We ran r²SCAN on a sheet of In6Te3SeS2 and found that its mean distance to the nearest neighbour is 2.658 Å, its height between the outermost atoms is 5.792 Å, its lattice constant a is 4.143 Å, its lattice constant b is 21.37 Å, its mean distance from Se to its 3 nearest neighbours is 2.671 Å and its mean distance from S to its 3 nearest neighbours is 2.559 Å.

When the (001) surface of Nb (Im-3m) (4.9 Å film) is calculated with GGA-PBEsol, the mean distance to the nearest neighbour is 2.716 Å, the distance between the film's outermost nuclei is 2.849 Å and the shortest distance between two atoms is 2.716 Å.

We ran GGA-PBEsol on a (11$\bar{2}$0) slab of NiAs-type titanium arsenide (3.6 Å slab) and found that its mean distance to the nearest neighbour is 2.480 Å, its distance between the film's outermost nuclei is 2.372 Å and its shortest distance between two atoms is 2.480 Å.

When a (010) slab of ordered Hf$_{0.5}$Zr$_{0.5}$O$_2$ (Pc, no. 7) (15.0 Å slab) is calculated with DFT-LDA, the mean distance to the nearest neighbour is 2.049 Å, the distance between the film's outermost nuclei is 14.18 Å and the shortest distance between two atoms is 1.952 Å.

When a (100) slab of ordered In$_{0.6}$Al$_{0.4}$P (I$\bar{4}$m2, no. 119) (4.0 Å slab) is calculated with GGA-PBEsol, the mean distance to the nearest neighbour is 2.392 Å, the distance between the film's outermost nuclei is 2.721 Å and the shortest distance between two atoms is 2.281 Å.

When a (110) slab of CsKO (F$\bar{4}$3m, no. 216) (4.7 Å slab) is calculated with DFT-LDA, the mean distance to the nearest neighbour is 2.536 Å, the distance between the film's outermost nuclei is 3.044 Å and the shortest distance between two atoms is 2.474 Å.

When a (010) slab of ordered Sn$_{0.5}$Ge$_{0.5}$Se$_{0.5}$Te$_{0.5}$ (R3m, no. 160) (4.2 Å slab) is calculated with GGA-PBEsol, the mean distance to the nearest neighbour is 2.657 Å, the distance between the film's outermost nuclei is 2.099 Å and the shortest distance between two atoms is 2.552 Å.

We ran GGA-PBEsol on a (111) slab of vacancy-ordered double perovskite cesium zirconium iodide (20.0 Å slab) and found that its mean distance to the nearest neighbour is 3.103 Å, its distance between the film's outermost nuclei is 16.64 Å and its shortest distance between two atoms is 2.833 Å.

When the (100) surface of orthorhombic NiGe (Pnma) (5.3 Å film) is calculated with GGA-PBEsol, the mean distance to the nearest neighbour is 2.330 Å, the distance between the film's outermost nuclei is 4.721 Å and the shortest distance between two atoms is 2.296 Å.

We ran PBE+D3(BJ) on a two-dimensional (2D) nanosheet of copper(I) iodide (P3m1, no. 156) (2 layers thick) and found that its mean distance to the nearest neighbour is 2.607 Å, its height between the outermost atoms is 11.04 Å and its mean spacing of the layers is 7.153 Å.

When the (11-20) surface of Ti4InC2Sb (P-6m2) (4.8 Å film) is calculated with GGA-PBE, the mean distance to the nearest neighbour is 2.255 Å, the distance between the film's outermost nuclei is 4.089 Å and the shortest distance between two atoms is 2.005 Å.

When a (010) slab of brookite titanium dioxide (4.6 Å slab) is calculated with GGA-PBEsol, the mean distance to the nearest neighbour is 1.819 Å, the distance between the film's outermost nuclei is 3.914 Å and the shortest distance between two atoms is 1.804 Å.